Task: estimate the TASK result for the C interstitial near the SiO₂/4H-SiC(11̄00) interface (depth 0.6 Å in amorphous SiO₂ measured from interface 2, bonds to 1 O and 1 Si in the +2 charge state and to 3 Si in the -2 state) (remark: one site in one model; one charge is only metastable; includes a wider rearrangement of the stack; its rebonding leaves an atom further out short of a bond; the defect moves or rebonds away from this site; the same calculation in HSE06 missed its lab check).
Answer: ε(-1/-2) − E_VBM, 4H-SiC 3.02 eV